DFT results

compound & space group & case & experiment & theory & remark & result \\
\hline
AlZr4N3 & P63/mmc & (10-10) surface & - & r²SCAN & on (10−10), next to Al and Zr & r2SCAN final-state (FS) energy of H$_{2}$ split into neighbouring adsorbates -1.92 eV \\
SnNbS$_{2}$ & P6$_{3}$/mmc, hexagonal & - & - & r2SCAN+rVV10 & - & bulk modulus K 82 GPa \\
LiNd(SO4)2 & P-1 & - & - & HSE06 & 4f levels left out & calculated band gap 7.09 eV \\
La2Zn2O5 & C2/c & - & - & r²SCAN & - & volume 14.3 Å³ per atom \\
Y$_{7}$HgS$_{5}$ & Cmcm, orthorhombic & - & - & r2SCAN+rVV10 & - & formation energy per atom -1.91 eV per atom \\
Pd$_{3}$Se & Cmcm, orthorhombic & (112)-oriented surface & - & the study of adsorption in HSE06 (starting from r2SCAN's structures) & - & adsorption energy E$_{ads}$ of C at the HSE06 level 2.979 eV; adsorption energy E$_{ads}$ of CH$_{3}$ calculated with the HSE06 hybrid functional 1.17 eV; difference in adsorption energy (C minus CH$_{3}$) at the HSE06 level 1.81 eV \\
orthorhombic perovskite CsSrCl$_{3}$ & - & Cs self-interstitial & - & the study of a defect in DD-RSH-CAM (with r2SCAN+rVV10's lattice and size correction) & - & depth of the defect donor level below the conduction band edge (DD-RSH-CAM functional) 1.03 eV; DD-RSH-CAM acceptor ionisation energy of the defect, measured from the valence band edge 8.39 eV; distance of the deepest charge transition level from the closer band edge, calculated with DD-RSH-CAM 1.03 eV \\
RbNbO(AsO$_{4}$)Cl & P4/nmm, tetragonal & - & - & r2SCAN+rVV10 & with most of the surface rearranged & crystal elongation from the Wulff construction 1; flatness of the Wulff construction 2.09; area fraction of the dominant facet family in the Wulff shape 42 %; weighted surface energy of the Wulff shape 0.49 J m-2; nanoparticle formation energy (size 5 nm) -2.073 eV per atom; sphericity of the equilibrium crystal shape 0.82 \\
trigonal BaSi2 & P-3m1 & - & density = 4.26 g/cm³ (high-pressure form, EuGe2 type) & r2SCAN+rVV10 & - & density ρ 4.25 g/cm3; energy relative to competing phases 12 meV atom⁻¹; E$_{coh}$ 4.41 eV per atom; total DOS at the Fermi energy 0.28 per eV per atom \\
gamma TiAl & - & - & TiAl (phase not stated): band gap = 0 eV (metallic, no gap) & r2SCAN+rVV10 & - & calculated band gap 0.00 eV \\
Ti$_{4}$C$_{3}$P & R$\bar{3}$m, rhombohedral & (01$\bar{1}$8)-oriented surface & - & RPBE & - & non-dissociative N$_{2}$ adsorption energy with the RPBE functional -0.05 eV \\
BaHgGeTe$_{4}$ & Ama2, orthorhombic & - & - & r2SCAN+rVV10 & - & volume 36.5 Å³ per atom \\
Ni3B & Pnma & - & formation enthalpy = -88.9 kJ/mol (orthorhombic, 298 K) & PBEsol & - & formation energy per atom -0.30 eV per atom \\
LiHoW$_{2}$O$_{8}$ & P2/c, monoclinic & - & - & HSE06 & 4f levels left out & calculated minimum direct energy gap 5.21 eV; calculated energy gap including spin-orbit interaction 5.04 eV \\
PtC4O2N2H10Cl2 & P-1 & - & - & r2SCAN+rVV10 & - & formation energy per atom -0.30 eV per atom \\
HoTlIn & Cmmm, orthorhombic & (110)-oriented surface & - & r²SCAN & - & surface energy per unit area 0.91 J m-2 \\
WRu6In5 & Cmmm & - & - & r²SCAN & - & net magnetization 0.00 μ_B/atom \\
La$_{2}$Ga$_{6}$Al & P$\bar{3}$m1, trigonal & pair: Al Ga & - & PET-MAD, in a cluster expansion on structures that the potential relaxed and DFT didn't & or higher & T for full site disorder (MLIP-based CE) 4000 K \\
In2AsTe & P4/mmm & - & - & r2SCAN+rVV10 & - & net magnetization 0.00 μ_B/atom \\
RbPt$_{5}$Ge$_{3}$ & Cmcm, orthorhombic & - & - & r²SCAN & - & volume 18.8 Å³ per atom \\
ZnHfO$_{3}$ & R$\bar{3}$c, rhombohedral & - & - & HSE06 (on a learned potential's structures, which DFT didn't relax again where its forces were small, with any size correction from that potential's own relaxations, and in HSE06's lattice) & here with no correction for the supercell's size & activation energy for oxygen migration in all three dimensions by the vacancy mechanism, calculated with HSE06 1.03 eV \\
NiUO$_{4}$ & Imma, orthorhombic & - & - & r2SCAN+U & - & largest local moment 1.69 Bohr magnetons; magnetic polarization J 0.00 T; energy by which FM order is favored over the best competing order -3 meV per magnetic atom \\
K3U2O7 & I4/mmm & - & - & HSE06 & - & calculated band gap 2.02 eV \\
NaBa$_{3}$TaO$_{6}$ & R$\bar{3}$c, rhombohedral & (10$\bar{1}$1)-oriented surface & - & r²SCAN & - & surface energy per unit area 0.98 J m-2 \\
Y$_{3}$PTe$_{3}$ & P2$_{1}$/m, monoclinic & (001)-oriented surface & - & RPBE & - & ΔE_H (RPBE) 0.61 eV; energy of adsorption of OH (GGA-RPBE) 0.05 eV; E$_{ads}$(H) − E$_{ads}$(OH) (RPBE) 0.56 eV \\
Cd$_{2}$Zn$_{2}$TeSe$_{3}$ & C2, monoclinic & - & - & r²SCAN & - & volume 27.0 Å³ per atom \\
TaMoB$_{2}$ & Amm2, orthorhombic & - & - & r²SCAN & - & net magnetization 0.00 μ_B/atom \\
La$_{4}$Nd$_{4}$O$_{7}$S$_{4}$ & Cm, monoclinic & (11$\bar{1}$)-oriented surface & - & r²SCAN & - & surface energy per unit area 0.63 J m-2 \\
MnFeSi$_{2}$ & Immm, orthorhombic & interstitial N atom & - & r²SCAN & - & binding energy (BE) of one additional N atom 0.33 eV; change in cell volume induced by one extra nitrogen atom 7.5 Å³; Δμ$_{tot}$ of the cell upon incorporation of a single N atom 0.70 Bohr magnetons \\
La$_{3}$Ga$_{8}$ & Immm, orthorhombic & - & - & r²SCAN & - & modulus of rigidity 49 GPa; modulus of elasticity in tension 121 GPa \\
wurtzite ZnSe & P6$_{3}$mc, hexagonal & - & band gap = 2.83 eV (wurtzite) & r2SCANh & - & calculated band gap 2.52 eV \\
Mn$_{4}$Ir$_{7}$Ge$_{6}$ & Im$\bar{3}$m, cubic & - & - & r²SCAN & - & Fermi velocity (RMS average) 3.56 10⁵ m/s; Drude plasma frequency for E ∥ a 2.60 eV; Drude plasma frequency for E ∥ b 2.60 eV; ω$_{p}$,c 2.60 eV \\